Computed values

compound & theory & remark & result \\
\hline
the reaction MoBr4* + AlH2* → AlH2Br* + MoBr3* on Mo(110) & harmonic transition-state theory on RPBE//rev-vdW-DF2 & the barrier may be far too high, as the path may not begin at the reactant's lowest pose; only an estimate, as no saddle converged; a reactant or product has no intact minimum & log₁₀(k_1/s⁻¹), forward step, per site with θ = 1 for each adsorbed reactant, T = 200 °C 8.6; log₁₀(k_1/s⁻¹), forward step, per site with θ = 1 for each adsorbed reactant, T = 300 °C 9.2; log₁₀(k_1/s⁻¹), forward step, per site with θ = 1 for each adsorbed reactant, T = 400 °C 9.7 \\
surface reaction CH₂CNC(ads) + O(ads) → CHCNC(ads) + OH(ads) on Ru(101̄5) & harmonic transition-state theory on rev-vdW-DF2 & this method missed its lab check on barriers & log₁₀(k_1/s⁻¹), forward step, per site with θ = 1 for each adsorbed reactant, T = 200 °C -6.7; log₁₀(k_1/s⁻¹), forward step, per site with θ = 1 for each adsorbed reactant, T = 300 °C -3.2; log₁₀(k_1/s⁻¹), forward step, per site with θ = 1 for each adsorbed reactant, T = 400 °C -0.7; log10 of the site-normalized backward rate constant in s⁻¹ at unit coverages, 300 °C -0.9 \\
transfer of CH₃ from adsorbed Si(CH₃)₂(OC(CH₃)(CHC(CH₃)(O))) to the Ir(111) surface to leave adsorbed Si(CH₃)(OC(CH₃)(CHC(CH₃)(O))) & harmonic transition-state theory on rev-vdW-DF2 & this method missed its lab check on barriers & log10 of the forward rate coefficient in s⁻¹ at 200 °C 9.5; log10 of the forward rate coefficient in s⁻¹ at 300 °C 10.0; log10 of the forward rate coefficient in s⁻¹ at 400 °C 10.3; log10 of the site-normalized backward rate constant in s⁻¹ at unit coverages, 300 °C 5.7 \\
CH₃C(O)NCH* → CH₃C(O)NC* + H* on Rh(111) & harmonic transition-state theory on optB88-vdW//rev-vdW-DF2 & the same calculation in rev-vdW-DF2 missed its lab check on barriers; the saddle has no imaginary mode on a rigid slab & log10 of the forward rate coefficient in s⁻¹ at 200 °C 9.5; log10 of the forward rate coefficient in s⁻¹ at 300 °C 10.2; log10 of the forward rate coefficient in s⁻¹ at 400 °C 10.7; log10 of the site-normalized backward rate constant in s⁻¹ at unit coverages, 300 °C 5.7 \\